TbAs(100) (Fm-3m)/CuGaO2(01-12) (R-3m) junction; r2SCAN+rVV10; shortest interatomic distance across the interface 2.28 Å; dipole-induced potential shift at the interface 0.0538 eV
Pnnm CaBr2(110) on Fd-3m Si(110); r2SCAN+rVV10; interface separation energy 0.472 J m⁻²; shortest interatomic distance across the interface 2.40 Å; dipole-induced potential shift at the interface 0.206 eV
PbTi3O7(100) (P2_1/m)/Bi2GeTe4(0001) (R-3m) junction, coincidence cell 2; r2SCAN+rVV10; interface separation energy 0.239 J m⁻²; shortest interatomic distance across the interface 3.27 Å; dipole-induced potential shift at the interface -0.0251 eV
PdTe(10-11) (P6_3/mmc)/Ru(10-10) (P6_3/mmc) junction, coincidence cell 2; r2SCAN+rVV10; interface separation energy 2.90 J m⁻²; shortest interatomic distance across the interface 2.58 Å; contact potential difference (CPD) 0.0413 eV
wurtzite ZnO (P63mc), (10-10) surface; DFT-r2SCAN; surface energy 1.11 J m⁻²
InAs/In0.1875Ga0.8125Sb on InAs(001); HSE06+SOC; E_c(In0.1875Ga0.8125Sb) - E_c(InAs) 0.811 eV; E_v(InAs) - E_v(In0.1875Ga0.8125Sb) -0.672 eV; computed E_g(InAs) 0.300 eV; computed E_g(In0.1875Ga0.8125Sb) 0.439 eV
V2C(111) (Pbcn)/SrTe(100) (Fm-3m); r2SCAN+rVV10 with HSE06 band edges (remark: this method failed a lab check: a barrier's change between two metals on one substrate); barrier height Φ_Bn 0.528 eV; barrier height Φ_Bp 1.67 eV
ML SnO contacted by HfSiS; r2SCAN+rVV10; unrelaxed separation energy per unit area 0.245 J m⁻²; interlayer spacing at the contact 3.43 Å; contact work function 4.73 eV; vacuum level change (sheet-covered minus bare surface) -0.106 eV
AlN–GaN heterointerface on a (0001) Al0.25Ga0.75N substrate; HSE06+SOC (remark: this method failed a lab check: barrier for holes); E_v(AlN) - E_v(GaN) -0.588 eV [experimental value: the interface of GaN with AlN: valence band offset 0.57 eV (GaN's edge is the higher, film, AlN/GaN order, SiC or Al2O3 substrate, XPS)]
Rh-Ir compound Rh3Ir2 (P2_1/m); DFT-r2SCAN; crystal density 16.56 g/cm^3; energy relative to competing phases 3 meV per atom; cohesive energy 6.14 eV/atom; D(E_F) 1.10 per eV per atom
WSi2N4/PtSeTe bilayer; r2SCAN+rVV10; binding energy between the layers 16.6 meV/Å^2; d_int 3.56 Å; interface dipole (ID) -0.198 eV
InxGa1−xAs (x = 0.25)–Al0.375Ga0.625As0.9375Sb0.0625 heterointerface on a (001) GaAs substrate; HSE06+SOC; E_c(Al0.375Ga0.625As0.9375Sb0.0625) - E_c(In0.25Ga0.75As) 0.512 eV; E_v(In0.25Ga0.75As) - E_v(Al0.375Ga0.625As0.9375Sb0.0625) 0.190 eV; computed E_g(In0.25Ga0.75As) 0.950 eV; computed E_g(Al0.375Ga0.625As0.9375Sb0.0625) 1.65 eV